Simulation summary

bare monoclinic ZrO2(-111), surface O atom (bonded to 3 Zr, and to Si of the adsorbate; 0.4 Å below the adsorbate-free surface's top heavy atom) beside intact adsorbed SiHCl3, coverage 0.75 per nm² | r²SCAN ΔSCF on r²SCAN+rVV10 geometries (remark: its lab check passed, but had no case like this; at best metastable, as a reacted form is lower) | binding energy E_b of the oxygen 1s level with respect to the vacuum level of the surface without adsorbates (calibrated to one measured line) 536.11 eV | O 1s chemical shift referenced to the substrate's own O 1s line 0.96 eV | O 1s BE shift from the substrate line (initial-state part only) 0.50 eV | final-state term of ΔE_B(O 1s) relative to the substrate peak 0.46 eV
wurtzite AlN (space group P63mc), Mg on Al's site next to Y on Al's site, in its lowest form at each charge | HSE06 (remark: not checked against measurements) | ε(+1/0) − E_VBM at ΔV/V = -1.5% (hydrostatic) 0.086 eV | ε(+1/0) − E_VBM at ΔV/V = +1.5% (hydrostatic) 0.101 eV | Fermi level above E_V at which the stable charge state changes between +1 and 0, with -2% biaxial strain in the (001) plane 0.298 eV | Fermi level above E_V at which the stable charge state changes between +1 and 0, for the lowest-energy defect orientation at -1% strain under uniaxial stress along [100] 0.151 eV | Fermi level above E_V at which the stable charge state changes between +1 and 0, for the lowest-energy defect orientation at +1% strain under uniaxial stress along [100] 0.071 eV
excess Fe atom in non-crystalline Si3N4, charge state 0, averaged over the lowest-energy site in each cell | r2SCAN (remark: not checked against measurements; a learned potential made the glass; the guest binds to a flaw of the glass in some cells; charge or spin leaves the guest in some cells; an electronic state is unsure) | solution energy referenced to bulk Fe 1.40 eV | dissolution energy with respect to a free Fe atom -3.23 eV
NaCl (space group Fm-3m), in tension along [111], other stresses relaxed | r2SCAN (remark: on a k-mesh that may miss the band edges; past the first instability in r2SCAN) | calculated E_gap (tensile strain = 37.5%) 3.54 eV | calculated E_gap (tensile strain = 40%) 3.38 eV | calculated E_gap (tensile strain = 42.5%) 3.22 eV | calculated E_gap (tensile strain = 45%) 3.07 eV | calculated E_gap (tensile strain = 47.5%) 2.94 eV | calculated E_gap (tensile strain = 50%) 2.80 eV
polar orthorhombic (Pca21) Hf0.5Zr0.5O2 with Sr on 3.12% of the cation sites and compensating vacancies on 1.56% of the O sites, (111) film, -2% biaxial strain, Zr16Hf15SrO63 SQS cell, homogeneous polarization switching via the tetragonal phase | r²SCAN+rVV10 (remark: the tetragonal structure is distorted) | mean anion shift relative to the cation sublattice 0.556 Å | path-averaged Z* per anion -1.97 e
amorphous SiO2 with 4.1 OH per nm², band of the antisymmetric deformation of CH3 bonded to C (mixed with the scissor of CH2 bonded to C and N; 3 modes per cell) at the reacting site after the step O-H* + (O)2Hf(NEtMe)2* → (O)3Hf(NEtMe)* + HNEtMe (earlier: Hf(NEtMe)4 binds at O-H and loses NEtMe as HNEtMe, then the grafted group loses NEtMe as HNEtMe to another O-H), 1.5 nm² cell | r²SCAN+rVV10 (remark: such values missed their lab check in r2SCAN+rVV10; one small patch, and a learned potential made the glass; the product may have lower forms) | lowest harmonic normal-mode frequency within the band 1474 cm-1 | ω_harm (highest mode of the band) 1496 cm-1
isolated Zr adatom on Re(0001) | transition-state theory on PBEsol with r²SCAN+rVV10's prefactor (remark: the same calculation in r2SCAN+rVV10 missed its lab check on barriers) | hopping rate per path in the easiest direction at 25 °C 3.6e+08 s⁻¹ | hopping rate per path in the easiest direction at 100 °C 2e+09 s⁻¹ | hopping rate per path in the easiest direction at 250 °C 1.5e+10 s⁻¹ | hopping rate per path in the easiest direction at 400 °C 4.4e+10 s⁻¹
C substituting for Si at the coincidence interface of C54 TiSi2(001) with N-terminated wurtzite AlN(000-1), substituting for Si 3.0 Å from the interface plane, one solute atom per 0.79 nm², matched at 4:9 surface cells, rotated by 0.1°, AlN strained by 2.5% and 1.9%, with a the shortest axis and c the longest | r2SCAN (remark: not checked against measurements; an idealized interface, with no sites tried inside the AlN; a lower, rearranged form isn't counted; the solute relaxes over 1 Å off that site) | segregation energy from its most stable form, off the lattice sites beside an empty Si site, in bulk TiSi2 (negative if bound) -2.05 eV
zinc-blende GaP (space group F-43m), Zn on Ga's site next to Zn on Ga's site, charge -1, spin 1/2, about C2v symmetry, nucleus: Zn with 4 P at 2.35 to 2.39 Å, part of the defect, 2.39 Å from the atom with the most spin, mean of 2 alike | DD-PBE0 on HSE06 geometries (remark: probably depends on the cell's size; the isotropic part lacks core polarization) | isotropic part of the zinc-67 hyperfine coupling -10.8 MHz | Zn-67 anisotropic HFCC A_dip (A∥ = A_iso + 2A_dip) 3.13 MHz
adatom of F on free-standing puckered monolayer SnSe | HSE06 (remark: not checked against measurements) | ΔH_f(q = 0) vs F2 gas -2.27 eV
wurtzite AlN with In on 8.33% of the cation sites and Gd on 8.33% of the cation sites, stress-free, one quasi-random Al40In4Gd4N48 cell, single domain | LDA (remark: not checked against measurements) | piezoelectric coefficient e33 1.60 C m⁻² | piezoelectric coefficient e31 -0.65 C m⁻² | piezoelectric coefficient e15 -0.41 C m⁻² | effective e31 of a clamped film -1.23 C m⁻²
wet-etch step in which aqueous HF2⁻ breaks the Si-Sn bond of the SiGeSn cluster model SiH2(OH)-SnH3, with 3 extra explicit water molecules and 1 M etchant, via an associative route | PBE0-D3(BJ)/SMD//B3LYP-D4 (remark: this method missed its lab check) | Gibbs free energy of association of the separated reactants into the reactant complex at 25 °C 16.2 kJ mol⁻¹ | free energy of intermediate 1 (adduct) at 25 °C with respect to the separated reactants 33.5 kJ mol⁻¹ | relative free energy of the bond-cleaved second intermediate bearing a new group on its center (25 °C, sum of isolated reactants set to zero) -7.2 kJ mol⁻¹ | Gibbs energy at 25 °C of the third activated complex (formation of the Si–F bond and transfer of hydrogen) taking the separated reactants as zero 12.6 kJ mol⁻¹ | ΔG(INT3) vs. separated reactants (bond broken, new group on the center, 25 °C) -1.6 kJ mol⁻¹ | ΔG(I4) relative to reactants at infinite separation, bond broken, new group on the center, 25 °C -10.3 kJ mol⁻¹